DFT results

According to r²SCAN on r²SCAN+rVV10 geometries, a C atom (in C2H3O; bonded to O and C, and to Co of the surface) of reacted acetic acid (split into C2H3O (on Co and Si) and OH (on Si)) on CoSi₂(111) without adsorbates, its outer trilayer consisting of one Co plane between two Si planes (areal coverage of 0.91 per square nanometer) (remark: other products may be lower) has a Bader charge of C (ground state) of 0.47 e, a Bader charge of C (with the core hole, counting its charge) of -0.38 e and an adsorbate's gain of Bader electrons with the core hole (which overstates the charge transfer) of 1.12.

At the r²SCAN on r²SCAN+rVV10 geometries level, a C atom (bonded to 2 N, and to Si of the surface) of intact adsorbed 1,3-dimethylimidazol-2-ylidene on Cl-terminated Si(100)-(2×1) (one Cl per dimer atom) (areal coverage of 0.85 per square nanometer) (remark: a bond of the surface opens) shows a Bader charge of C (ground state) of 0.49 e.

According to r²SCAN on r²SCAN+rVV10 geometries, a C atom (bonded to 3 H and C; one of 3 alike) of gaseous tert-butylamine (tBuNH2) (gas phase, single molecule) has a Bader charge of C (ground state) of 0.06 e, a Bader charge of C (with the core hole, counting its charge) of -1.08 e and a range of the initial-state C 1s shifts over the like atoms (highest less lowest) of 0.07 eV.

According to r²SCAN on r²SCAN+rVV10 geometries, a C atom (bonded to 3 H and N; one of 2 alike) of intact adsorbed HNMe2 on Ir(111), with a quarter layer of O in fcc hollows (2×2) (coverage 0.98 per nm²) has a Bader charge of C (ground state) of 0.26 e, a Bader charge of C (with the core hole, counting its charge) of -0.81 e and an adsorbate's gain of Bader electrons with the core hole (which overstates the charge transfer) of 0.32.

At the r²SCAN on r²SCAN+rVV10 geometries level, a C atom (in C4H8O; bonded to 3 H and C) of reacted butanal (turned into C4H10NO (with NH2 from the slab, on Si)) on (0001) surface of β-Si₃N₄ with NH₂ and NH coverages of 6.0 and 6.0 nm⁻² (areal coverage of 0.67 per square nanometer) (remark: other products may be lower) shows a Bader charge of C (ground state) of 0.03 e, a Bader charge of C (with the core hole, counting its charge) of -1.09 e and an adsorbate's gain of Bader electrons with the core hole (which overstates the charge transfer) of 0.09.

At the r²SCAN on r²SCAN+rVV10 geometries level, a C atom (bonded to 3 H and N; one of 6 alike) of intact adsorbed ZrCp(NMe2)3 on amorphous HfO2 with 6.7 OH per nm² (coverage 0.84 per nm²) (remark: one small patch, and a learned potential made the glass; a bond of the surface opens) shows a Bader charge of C (ground state) of 0.44 e, a Bader charge of C (with the core hole, counting its charge) of -0.73 e, an adsorbate's gain of Bader electrons with the core hole (which overstates the charge transfer) of 0.09 and a range of the initial-state C 1s shifts over the like atoms (highest less lowest) of 0.51 eV.

At the r²SCAN on r²SCAN+rVV10 geometries level, a C atom (bonded to O and Mo; one of 5 alike) of intact adsorbed Mo(CO)6 on clean (1̄11) face of ZrO₂ in the monoclinic phase (areal coverage of 0.75 per square nanometer) shows a Bader charge of C (ground state) of 0.95 e, a Bader charge of C (with the core hole, counting its charge) of 0.44 e, an adsorbate's gain of Bader electrons with the core hole (which overstates the charge transfer) of 0.15 and a range of the initial-state C 1s shifts over the like atoms (highest less lowest) of 0.49 eV.

According to r²SCAN on r²SCAN+rVV10 geometries, a C atom (bonded to 3 H and C; one of 3 alike) of gaseous tris(methylcyclopentadienyl)scandium (Sc(MeCp)3) (gas phase, single molecule) has a Bader charge of C (ground state) of 0.04 e and a Bader charge of C (with the core hole, counting its charge) of -1.11 e.